* *MoI2 → *MoI + *I on Mo(110) predosed with oxygen to 6.2 atoms nm⁻², 1.12 nm² of surface per periodic cell: RPBE//rev-vdW-DF2 (remark: the layer rearranges into a higher form than its reference, and a lower one may exist) activation barrier from the adsorbed reactant 0.45 eV, reverse activation barrier from the separately adsorbed products 0.00 eV, energy of the transition state less that on the clean surface, both relative to the gas 1.40 eV
* CHC* dissociation to C2* + H* at the (111) surface of rhodium: r2SCAN+rVV10//rev-vdW-DF2 (remark: the same calculation in rev-vdW-DF2 missed its lab check; the slab's lower magnetic state isn't used) activation barrier from the adsorbed reactant 1.31 eV
* reaction CpH* → (Cp)* + H* on Al/Ni-terminated NiAl(110) precovered with 6.4 Al(CH3) per nm², 0.94 nm² of surface per periodic cell: r2SCAN+rVV10//rev-vdW-DF2 (remark: the same calculation in rev-vdW-DF2 missed its lab check on clean surfaces' barriers; the layer rearranges into a higher form than its reference, and a lower one may exist) activation barrier from the adsorbed reactant 2.30 eV, reverse activation barrier from the separately adsorbed products 1.15 eV, energy of the transition state relative to the gas-phase reactant 2.02 eV
* the reaction Co(CO)2(NO)* → Co(CO)(NO)* + CO* on Co/Si-terminated CoSi(100): optB88-vdW//rev-vdW-DF2 (remark: the same calculation in rev-vdW-DF2 missed its lab check) activation barrier from the adsorbed reactant 0.10 eV
* the reaction Al(CH3CH(CH2)CH3)(N(CH3)2)* → Al(N(CH3)2)* + CH3CH(CH2)CH3* on Al/Sc-terminated Al3Sc(111): r2SCAN+rVV10//rev-vdW-DF2 (remark: the same calculation in rev-vdW-DF2 missed its lab check; the barrier may be too low, as DFT didn't follow the whole path) activation barrier from the adsorbed reactant 1.50 eV
* reaction RhH(PF3)4* → RhH(PF3)3* + PF3* on Si-terminated MnP-type RhSi(011) (axes b < a < c) precovered with 5.1 I per nm², 1.58 nm² of surface per periodic cell: RPBE//rev-vdW-DF2 (remark: the layer rearranges into a higher form than its reference, and a lower one may exist; the search may have missed a lower arrangement of the layer; the reactant is unbound in this method, so this means little) activation barrier from the adsorbed reactant 2.43 eV
* the reaction CCHNHC* → CCHNC* + H* on Ni(111): rev-vdW-DF2 (remark: this method missed its lab check) activation barrier from the adsorbed reactant 1.45 eV
* dissociation of adsorbed CH3CH2CHC into CH3CHCHC* and H* on Si-terminated t-WSi2(112) (tetragonal): rev-vdW-DF2 (remark: this method missed its lab check) activation barrier from the adsorbed reactant 0.52 eV
* step with initial state cyclo[C(CCH)CCCHCH]* and final state CHCC(C)CHCHC* on Ir (211): optB88-vdW//rev-vdW-DF2 (remark: the same calculation in rev-vdW-DF2 missed its lab check) activation barrier from the adsorbed reactant 0.88 eV
* CH* ⟶ C* + H* on Mo5Si3(110) with Si termination: r2SCAN+rVV10//rev-vdW-DF2 (remark: the same calculation in rev-vdW-DF2 missed its lab check) activation barrier from the adsorbed reactant 1.59 eV
* CH3C(CH2)OH* dissociation to CH3C(CH)OH* + H* at the (111) surface of copper: RPBE//rev-vdW-DF2 (remark: the reactant is unbound in this method, so this means little) activation barrier from the adsorbed reactant 1.34 eV
* the reaction SiClF2* → SiClF* + F* on Si-terminated hexagonal MoSi2(10-11): RPBE//rev-vdW-DF2 activation barrier from the adsorbed reactant 0.06 eV
* the reaction SiI2CH3* → CH3* + SiI2* on Si-terminated NbSi2(10-12): rev-vdW-DF2 (remark: this method missed its lab check) activation barrier from the adsorbed reactant 1.12 eV
* the reaction H2O* → OH* + H* on N/Ti-terminated TiN(100): optB88-vdW//rev-vdW-DF2 (remark: the same calculation in rev-vdW-DF2 missed its lab check) activation barrier from the adsorbed reactant 0.43 eV, energy of the transition state relative to the gas-phase reactant -0.21 eV
* dissociation of adsorbed MoO2Cl into MoOCl* and O* on Si-terminated Mo3Si(110): RPBE//rev-vdW-DF2 (remark: the barrier may be far too high, as the path may not begin at the reactant's lowest pose) activation barrier from the adsorbed reactant 0.99 eV
* reaction Ru(C2H5)Cp(CO)2* → Ru(C2H5)(CO)2* + (Cp)* on Ru(10-15): RPBE//rev-vdW-DF2 (remark: an earlier saddle may be higher; only an estimate, as no saddle converged) activation barrier from the adsorbed reactant 0.25 eV, energy of the transition state relative to the gas-phase reactant -0.44 eV
* the reaction SiBr3Cl* → SiBr2Cl* + Br* on Si-terminated C49-TiSi2(021) (axes a < c < b): optB88-vdW//rev-vdW-DF2 (remark: the same calculation in rev-vdW-DF2 missed its lab check; DFT didn't follow the whole path) activation barrier from the adsorbed reactant 0.46 eV, energy of the transition state relative to the gas-phase reactant -0.10 eV
* surface reaction Al(C2H5)Cl_ads → AlCl_ads + C2H5_ads at the Al/Co-terminated (110) surface of CoAl: r2SCAN+rVV10//rev-vdW-DF2 (remark: the same calculation in rev-vdW-DF2 missed its lab check; the slab's lower magnetic state isn't used) activation barrier from the adsorbed reactant 0.33 eV
* the reaction Ta(CH3NCH2)* → Ta* + CH3NCH2* on Si-terminated TaSi2(10-12): rev-vdW-DF2 (remark: this method missed its lab check) activation barrier from the adsorbed reactant 1.80 eV
* elementary step CCC* → C2* + C* on NiSi(111) with mixed Ni/Si termination: r2SCAN+rVV10//rev-vdW-DF2 (remark: the same calculation in rev-vdW-DF2 missed its lab check; a much lower path may exist) activation barrier from the adsorbed reactant 2.23 eV
* dissociation of adsorbed AlH3I into AlH2I* and H* on Al-terminated Al3Ti(110): r2SCAN+rVV10//rev-vdW-DF2 (remark: the same calculation in rev-vdW-DF2 missed its lab check) activation barrier from the adsorbed reactant 0.14 eV
* elementary step SiICH3* → SiCH3* + I* on the Si-terminated (011) surface of PtSi (axes b < a < c): rev-vdW-DF2 (remark: this method missed its lab check) activation barrier from the adsorbed reactant 0.12 eV
* reaction Mo((CH3)3CN)(N(CH3)2)* → Mo((CH3)3CN)* + N(CH3)2* on Mo/N-terminated β-Mo2N(001): optB88-vdW//rev-vdW-DF2 (remark: the same calculation in rev-vdW-DF2 missed its lab check; the program warned about an electronic state) activation barrier from the adsorbed reactant 1.32 eV
* reaction Al(CH3CH(CH2)CH3)2(EtCp)* → Al(CH3CH(CH2)CH3)(EtCp)* + CH3CH(CH2)CH3* on Al/Ir-terminated IrAl(110): rev-vdW-DF2 (remark: this method missed its lab check; only an estimate, as no saddle converged) activation barrier from the adsorbed reactant 0.56 eV, energy of the transition state relative to the gas-phase reactant -2.80 eV